Simulation summary

4H-SiC (space group P63mc, hexagonal), complex formed by vanadium substituting for Si and P substituting for C, 4H polytype, charge +1, spin 1/2, on the quasi-cubic site of C and the quasi-cubic site of Si, about Cs symmetry, nucleus: V with 4 C at 1.89 to 2.40 Å, 1 P at 2.31 Å and 1 Si at 2.63 Å, part of the defect and with the most spin / PBEsol on HSE06 geometries (remark: transition-metal guests' couplings missed their lab check; the orbital term is left out, and may be large) / A_iso(⁵¹V) -75.3 MHz / b(⁵¹V) (A_∥ = a + 2b) -72.8 MHz